Simulation summary

formula, space group, case, functional, remark, result
zincblende gallium monoarsenide, -, "substitutional rhenium on the gallium site (Re_{Ga}), most stable geometry for each charge state", HSE06 hybrid DFT, a doubtful electronic state, "variation in defect formation energy with Fermi level at the top of the valence band, charge state +1, isotropic volume change of -1.5% 9 meV; variation in defect formation energy with Fermi level at the top of the valence band, charge state +1, isotropic volume change of +1.5% -7 meV; ΔE_form (-2% biaxial strain, (001) plane, q = +1, E_F at VBM) 72 meV; ΔE_form (+2% biaxial strain, (001) plane, q = +1, E_F at VBM) 114 meV; ΔE_f (q = +1, E_F = E_VBM) at -1% strain under uniaxial stress along [110] 58 meV; ΔE_f (q = +1, E_F = E_VBM) at +1% strain under uniaxial stress along [110] 33 meV"
a-HfO2/a-SiO2 stack, -, O atom (bonded to 1 Si at 1.61 Å and 2 Hf at 2.16 to 2.22 Å; 3.9 Å from the defect's centre; 1.0 Å into the amorphous HfO2 from the interface) at an O vacancy with added H (charge -1; 1.5 Å into the amorphous HfO2 from the interface) in a stack, HSE06 hybrid DFT, one small model of the interface, ground-state intrinsic atomic orbital (IAO) charge on the oxygen atom -0.85 e
amorphous In-Ga-Zn-O (In:Ga:Zn = 2:3:1), -, "O atom (bonded to 1 In, 1 Ga and 1 Zn; 3.23 Å from the defect) at interstitial H (charge -1; as H on metal; nearest metals Ga at 1.7 Å, In at 2.2 Å, Ga at 2.8 Å, Zn at 2.9 Å and In at 3.0 Å)", r2SCAN meta-GGA, "such values missed their lab check; a learned potential made the glass; usually not the lowest form at this charge; includes a lasting rearrangement of the glass; the sign means little, as η is near 1", ¹⁷O C_Q -5.07 MHz; η (EFG) 0.97
Si2N2O, Cmc21, "Al on Si's site next to O on N's site, in its lowest form at each charge", DD-r2SCAN, the supercell may bias an open shell's anisotropy; not checked against measurements, "dE_f/dε_∥ ((001) biaxial strain, tension positive, charge state +1, E_F = E_VBM) -11 meV/%; formation energy change per unit tensile strain under [100] uniaxial stress, q = +1, E_F at the valence band maximum -18 meV/%"